DFT results

interstitial fluorine just below the molybdenum (111) surface, the most weakly bound atom of an adsorbed layer of 5.8 F atoms/nm² (3 per cell), with the others left on the surface, most stable site 2.15 to 4.3 Å deep
functional: rev-vdW-DF2
vibrational wavenumber of F in the frozen host (lowest of its three modes): 345 cm-1
second lowest of the three F normal-mode frequencies in a rigid host: 513 cm-1
frozen-host frequency of the hardest of the three vibrational modes of the fluorine atom: 538 cm-1

interstitial fluorine just below the silicon-terminated (021) surface of ZrSi2, axes c < a < b, the most weakly bound atom of an adsorbed layer of 4.9 F atoms/nm² (3 per cell), with the others left on the surface, most stable site up to 2.58 Å deep
functional: rev-vdW-DF2
remark: metastable, as a structure with another adatom moved lies lower
vibrational wavenumber of F in the frozen host (lowest of its three modes): 209 cm-1
second lowest of the three F normal-mode frequencies in a rigid host: 243 cm-1
frozen-host frequency of the hardest of the three vibrational modes of the fluorine atom: 487 cm-1

interstitial fluorine just below the iridium (100) surface, 1.7 F atoms/nm², most stable site 2.15 to 4.3 Å deep
functional: rev-vdW-DF2
remark: the real surface reconstructs, unlike this one
vibrational wavenumber of F in the frozen host (lowest of its three modes): 398 cm-1
second lowest of the three F normal-mode frequencies in a rigid host: 445 cm-1
frozen-host frequency of the hardest of the three vibrational modes of the fluorine atom: 447 cm-1

F at a subsurface interstitial site of FM Co(0001), 2.1 F atoms/nm², most stable site 2.15 to 4.3 Å deep
functional: rev-vdW-DF2
vibrational wavenumber of F in the frozen host (lowest of its three modes): 403 cm-1
second lowest of the three F normal-mode frequencies in a rigid host: 413 cm-1
frozen-host frequency of the hardest of the three vibrational modes of the fluorine atom: 548 cm-1

inward-diffusion transition state of F at the Si-terminated tetragonal WSi2(112) surface, the most weakly bound atom of an adsorbed layer of 4.8 F atoms/nm² (4 per cell), with the others left on the surface, between its most stable site up to 2.15 Å deep and that 2.15 to 4.3 Å deep
functional: rev-vdW-DF2
frequency ν of the softer of the two F vibrations perpendicular to the diffusion path, host held fixed: 215 cm-1
F vib. freq. (fixed host, higher of 2 modes ⊥ to path): 554 cm-1